When Li₇NaF₈ (space group Fm3̄m) is calculated with PBE, the electron effective mass is 0.80 electron masses.
When HfAg₂BaO₄ (space group C2/m) is calculated with PBEsol, the electron effective mass is 0.51 electron masses.
When W₂CaBaO₈ (space group I4̄) is calculated with PBEsol (remark: doubtful), the electron effective mass is 2.01 electron masses.
When SnHfGe₂O₈ (space group P1̄) is calculated with LDA, the electron effective mass is 0.30 electron masses.
We ran PBEsol on Lu2ScAlO6 (space group R3) (remark: doubtful) and found that its electron effective mass is 1.96 electron masses.
We ran PBEsol on Cd₃ZnGe₂Si₂O₁₂ (space group P1) and found that its electron effective mass is 0.24 electron masses.
When a 2D slab of GaS (gallium(II) sulfide) (space group P6₃mc) (3-layer) is calculated with MS2, the electron effective mass is 0.51 electron masses.
We ran PBE+D3(BJ) on a 2D slab of Bi₂Te₃ (bismuth telluride) (space group R3̄m) (1L nanosheet) and found that its electron effective mass is 0.09 electron masses.
When CdMg₄O₅ (space group Immm) is calculated with PBEsol, the electron effective mass is 0.30 electron masses.
We ran PBE on Zn₃Hg₂S₄Se (space group R3m) and found that its electron effective mass is 0.10 electron masses.
When Mg₄H₂O₅ (space group P3̄m1) is calculated with r2SCAN+rVV10, the electron effective mass is 0.42 electron masses.
When a 2D slab of Sb₂Se₃ (antimony triselenide) (space group Pnma) (2-layer) is calculated with PBE+D3(BJ) (remark: doubtful), the electron effective mass is 0.19 electron masses.
We ran PBEsol on Si₃Ge₃N₈ (space group C2) and found that its electron effective mass is 0.37 electron masses.
When PdRbCsCl₆ (space group F4̄3m) is calculated with r2SCAN, the electron effective mass is 0.80 electron masses.
We ran PBEsol on Li₈SiGeO₈ (space group Amm2) and found that its electron effective mass is 0.63 electron masses.
When a 2D slab of BN (boron nitride) (space group P6̄m2) (1L nanosheet) is calculated with LDA, the electron effective mass is 0.92 electron masses.